LC-ωPBE-D3(BJ)/SMD//B3LYP-D4 predicts that the aq. reaction producing HfF3(OH) + Hf(OH)4 from H2O + Hf(OH)3(OHfF3) (in pure water, 1 M undissociated molecules, continuum solvation only) (remark: checked against only a few measurements) has a free energy of reaction ΔGr (T = 25 °C) of 10.4 kJ/mol. r2SCAN ΔSCF on HSE06 geometries gives an O atom (bonded to 3 Al at 1.82 to 1.96 Å; 4.5 Å from the defect's centre; 5.3 Å into the amorphous Al2O3 from the interface) at an O vacancy (charge 0; 5.1 Å into the amorphous Al2O3 from the interface) in a stack of amorphous Al2O3 on amorphous InGaZn4O7 (remark: atoms' shifts narrowly missed their lab check; one small model of the interface) a ΔBE(O 1s) vs. the interior mean of defect-free amorphous Al2O3 of -0.03 eV. PBEsol gives HfO2 (polar orthorhombic, Pca2_1) co-doped with Al on 3.12% and Y on 3.12% of cation sites, with charge-compensating vacancies on 1.56% of the O sublattice (σ = 0, Hf30AlYO63 SQS (one configuration), homogeneous P reversal through Pbcm, O anions traversing the metal planes) (remark: not checked against measurements) a ΔEsw (switching barrier) of 148.5 meV per formula unit, a ΔE between final and initial polarization states, E_final − E_initial, with dopants kept on their original sites of -0.7 meV per formula unit and a spontaneous polarization Ps (half the switched charge along c) of 70.0 μC/cm². LAK with a full core hole on r2SCAN geometries gives an O atom (of a hydroxyl; neighbours In at 2.18 Å (which has 5 O), In at 2.22 Å (6 O), In at 2.55 Å (6 O); H at 0.971 Å; 0.97 Å from the defect) at interstitial H (charge +1; as a hydroxyl; nearest metals In at 2.6 Å, In at 2.7 Å, In at 2.7 Å, Zn at 2.9 Å and Ga at 2.9 Å) in amorphous 5:1:6 indium-gallium-zinc oxide (1 eV broadening, energies calibrated against the measured ZnO peak) (remark: not checked against measurements; a learned potential made the glass; includes a lasting rearrangement of the glass) an O K-edge absorption intensity at the top of peak 1 of 3 (as a cross section) of 1.49 Mb, an O K-edge XANES peak height (absolute cross section, 2nd of 3 peaks) of 0.71 Mb and an O K-edge absorption cross section at the 3rd of 3 peaks of 0.73 Mb. r2SCAN gives brittle cleavage along a (111) sheet of As solutes occupying Si lattice sites in cubic Si in No. 227 (3.9 As atoms/nm² (1 per 2 primitive surface cells), charge-neutral supercell, cleaved between atomic layers 2.36 Å apart) (remark: not checked against measurements) a change in rigid work of separation per As atom relative to the pure crystal of -1.77 eV, a critical cleavage stress σc for rigid separation of 15.5 GPa and a peak traction change Δσ_max/σ_max,0 relative to the pure crystal of -30.4 %. rev-vdW-DF2 gives H2* → 2 H* on Ir(211) with 2.2 nm⁻² of preadsorbed MeCp (slab cell with a surface area of 1.82 nm²) (remark: the barrier may be too high, as the path starts above the reactants' lowest state; the saddle is mainly another motion than the bond's breaking) a length of the breaking H-H bond at the TS of 0.78 Å, a magnitude of the TS imaginary frequency with the slab atoms held fixed of 381 1/cm, a net QTAIM charge on the adsorbate in the transition state of 0.00 e and a ZPE difference between transition state and initial state of 0.00 eV. CCSD(T)//ωB97X-D3(BJ) predicts that the gas-phase dissociation GeMe3Et → GeMe2Et + CH3 (remark: not checked against measurements) has a bond dissociation energy at 0 K of 3.48 eV. RPBE-D3//r2SCAN+rVV10 gives Hf(NEtMe)4 adsorbed on α-cristobalite SiO2(101) with 4.9 F per nm² (coverage 0.61 per nm², intact) (remark: not checked against measurements) an E_slab+ads − E_slab − E_ads,free of -0.49 eV. RPBE//rev-vdW-DF2 gives CH3(a) → CH2(a) + H(a) on CoSi2(110)-Co/Si a barrier height from the adsorbed reactant to the transition state of 0.73 eV. binary-encounter-Bethe (BEB) theory on G0W0 levels//ωB97X-D3(BJ) gives gaseous CClBr (name: bromochloromethylene) (remark: this method missed its lab check) a maximum of the total ionization cross section σ_ion(E) for electron collisions of 9.43 Å². PBEsol on r2SCAN geometries predicts that Ti migration by the vacancy mechanism in Mo3Si in Pm-3n (on Mo's site, paired with a vacancy of Mo) (remark: the same calculation in r2SCAN missed its lab check) has an activation energy of diffusion at a fixed vacancy concentration of 3.22 eV. HSE06 on r2SCAN geometries predicts that a Ga atom (bonded to 4 O; to 5 O without the defect; 2.26 Å from the defect) at an O vacancy (charge +2; the missing O was bonded to 1 In, 1 Ga and 2 Zn; nearest metals Zn at 1.5 Å, Ga at 2.3 Å, In at 2.4 Å, Ga at 3.2 Å and Zn at 3.3 Å) in low-density non-crystalline InGaZnO4 (mass density 5.53 g/cm³) (remark: such values missed their lab check; a learned potential made the glass; the sign means little, as η is near 1) has a NQCC C_Q for Ga-71 of -14.6 MHz. r2SCAN gives hexagonal Ge3N4 in No. 176 (structure type β-Si3N4, tensile axis ∥ [0001], other σij = 0) an elastic strain energy per atom under a tensile strain of 15% of 242.1 meV per atom, an elastic strain energy per atom under a tensile strain of 17.5% of 308.2 meV per atom, an elastic strain energy per atom under a tensile strain of 20% of 375.7 meV per atom, an elastic strain energy per atom under a tensile strain of 22.5% of 442.7 meV per atom and an elastic strain energy per atom under a tensile strain of 25% of 507.2 meV per atom. binary-encounter-Bethe (BEB) theory on G0W0 levels//ωB97X-D3(BJ) predicts that gaseous SiF2I2 (name: difluorodiiodosilane) (remark: not checked against measurements) has an E(σ_max) for electron-impact ionization of 67 eV. r2SCAN+rVV10 gives polar orthorhombic (Pca21) Hf0.5Zr0.5O2 with Tb on 18.8% of the cation sites and compensating vacancies on 4.69% of the O sites (stress-free, one quasi-random Hf13Zr13Tb6O61 cell) (remark: the polar phase is strongly distorted; a more distorted form of the stress-free polar phase is lower) a mean qB(Tb) of 2.20 e, a mean qB(Hf) of 2.72 e, a mean qB(Zr) of 2.68 e and a mean qB(O) of -1.37 e. optB88-vdW//rev-vdW-DF2 predicts that IrF6 adsorbed on Si-terminated IrSi(011) (axes b < a < c) with 7.6 Cl per nm² adsorbed beforehand (slab cell with a surface area of 1.57 nm²) (remark: the same calculation in rev-vdW-DF2 missed its lab check on clean surfaces) has a chemisorption or physisorption energy (negative if bound) of -2.60 eV. LAK on r2SCAN geometries gives an In atom (bonded to 6 O; 3.86 Å from the defect) at an O vacancy (charge +2; the missing O was bonded to 4 In; nearest metals In at 2.1 Å, In at 2.2 Å, In at 2.5 Å, In at 2.7 Å and In at 3.0 Å) in amorphous 10:1:1 indium-gallium-zinc oxide (remark: such values missed their lab check, which had only other elements; a learned potential made the glass; includes a lasting rearrangement of the glass) a ¹¹⁵In quadrupole coupling C_Q (eQV_zz/h) of -175 MHz. HSE06 on r2SCAN geometries gives an O atom (bonded to 1 Ga and 3 Zn; 2.63 Å from the defect) at interstitial H (charge -1; as H on metal; nearest metals Zn at 1.6 Å, Zn at 1.7 Å, Zn at 2.3 Å, Zn at 2.5 Å and Ga at 2.9 Å) in amorphous Ga-Zn oxide (Ga:Zn = 1:2) (remark: such values missed their lab check; a learned potential made the glass; usually not the lowest form at this charge) a nuclear quadrupole coupling constant C_Q of ¹⁷O of 2.74 MHz. r2SCAN on HSE06 geometries gives Be on Al's site next to Ti on Al's site in wurtzite AlN in P63mc (charge -1, spin 1/2, about Cs symmetry, nucleus: Al with 4 N at 1.88 to 1.90 Å, 2.94 Å from the atom with the most spin, mean of 2 alike) a net spin within the atom's Voronoi cell of 0.006 electrons. rev-vdW-DF2 gives the HCOOH* → HCOO* + H* step on an Rh(111) slab with 2.5 Me-amd per nm² already adsorbed (1.57 nm² cell, Me-amd: N,N'-dimethylacetamidinate) a length of the breaking O-H bond in the transition state of 1.38 Å, a magnitude of the TS imaginary frequency with the slab atoms held fixed of 974 1/cm, a net QTAIM charge on the adsorbate in the transition state of -0.39 e and a ZPE difference between transition state and initial state of -0.19 eV. rev-vdW-DF2 on r2SCAN+rVV10 geometries gives one Na atom on free-standing single-layer 1H-MoS2 with 2 S vacancies at nearest separation across the two faces, at +6% (tensile) biaxial strain (remark: not checked against measurements; the highest hop lies on one face, not in the crossing) a through-sheet diffusion barrier from where the atom lands of 1.65 eV. HSE06 predicts that the carbon–tantalum complex (CO–TaHf) in monoclinic HfO2 (charge 0, spin 1/2, on the O site with 4 Hf at a mean 2.20 Å, about C1 symmetry, nucleus: Hf with 6 O at 2.03 to 2.25 Å and 1 C at 2.34 Å, 2.34 Å from the atom with the most spin) (remark: this charge is never the stable one) has a net spin within the atom's Voronoi cell of 0.074 electrons, a l = 0 projected spin population in the atom's PAW sphere of 0.002 electrons, a net p-electron spin within the atom's projector augmented-wave sphere of 0.007 electrons and an integrated d spin density inside the atomic PAW sphere of 0.055 electrons. PBEsol on HSE06 geometries gives the aluminum–niobium complex (AlSn–NbSn) in tetragonal rutile SnO2 (charge +1, spin 1/2, about Cs symmetry, nucleus: Sn with 6 O at 2.07 to 2.08 Å, 4.61 Å from the atom with the most spin) (remark: the isotropic part lacks core polarization) an a_iso(¹¹⁹Sn) of 33.4 MHz and an axial component b of the tin-119 hyperfine tensor (A∥ = A_iso + 2b) of 0.50 MHz. r2SCAN gives P_Si near the SiO2/Si3N4 interface (site with 1 N and 3 O neighbors in amorphous SiO2, 0.9 Å away from interface 2) (remark: one site in one model; the same calculation in HSE06 missed its lab check) a U_eff = E(q+1) + E(q−1) − 2E(q) at q = 0 of -0.14 eV.